Li9AgCd2 (space group P-1) | r2SCAN+rVV10 | bulk modulus 25 GPa
pyrite-type Ir3Te8 (space group #148) | PBEsol | bulk modulus 80 GPa
iron(II) orthosilicate (space group #160), V_O (q = 0) defect, O-rich growth conditions | r2SCAN | formation energy 4.78 eV
GeHfRh (space group #62), (013) slab | r2SCAN | surface energy 1.91 J/m²
infinite-layer SrCuO2 (space group P4/mmm) | r2SCAN | elongation of the equilibrium shape 1 | flatness of the equilibrium shape 1.25 | share of the equilibrium shape on its main form of face 41 % | mean surface energy of the equilibrium shape 1.114 J/m² | formation energy of a 5 nm particle -1.817 eV per atom | sphericity of the equilibrium shape 0.95
NaO2Pr (space group #141) | r2SCAN (remark: 4f levels left out) | calculated band gap 3.86 eV
Cu24NiS32Sn4W3 (space group #121) | r2SCAN | density 5.08 g/cm³ | energy above competing phases 42 meV/atom | cohesive energy 4.01 eV/atom | states at Fermi level 0.19 per eV per atom
SnGe2O6 (space group C2/c), interstitial C | the study of a defect (r2SCAN, against HSE06's band edges) | defect's formation energy in mid-gap, under the growth that favours it 2.30 eV | interstitial's formation energy in mid-gap, from its element 2.30 eV
Ge2O6Zr (space group #162) | r2SCAN | elongation of the equilibrium shape 1 | flatness of the equilibrium shape 1.09 | share of the equilibrium shape on its main form of face 69 % | mean surface energy of the equilibrium shape 1.30 J/m² | formation energy of a 5 nm particle -2.326 eV per atom | sphericity of the equilibrium shape 0.94
GaSiY2 (space group #11) | r2SCAN | density 5.02 g/cm³ | energy above competing phases -16 meV/atom | cohesive energy 4.79 eV/atom | states at Fermi level 0.37 per eV per atom
La23PdAl72 (space group P-6m2) | r2SCAN | density 4.09 g/cm³ | energy above competing phases 45 meV/atom | cohesive energy 4.12 eV/atom | states at Fermi level 0.35 per eV per atom
CdO6PtRh2 (space group #65) | r2SCAN | largest atomic moment 0.34 μB | magnetisation 0.15 T | size of the spin polarisation at Fermi level 62 % | lead of parallel spins over the best other order 11 meV per magnetic atom
BeS5Zn4 (space group #82), against: water | G₀W₀@r2SCAN | calculated band gap by G0W0 4.28 eV
chalcopyrite AgGaSe2 (space group I-42d), gap: HSE06, wavelength: 589, thickness: 500 | an independent-particle absorption spectrum (r2SCAN, shifted to HSE06's gap) | calculated height of the onset of absorption above the band gap 0.15 eV | refractive index at 589 nm 2.96 | birefringence at 589 nm 0.132 [expt.: refractive index = 2.57 (chalcopyrite), size of the birefringence = 0.033 (single crystal, negative uniaxial)]
Ba2BiIrO6 (space group #148), (0001) slab | r2SCAN | adsorption energy of H by r2SCAN -0.92 eV
N4Ti5 (space group #87) | r2SCAN | volume 10.5 Å³ per atom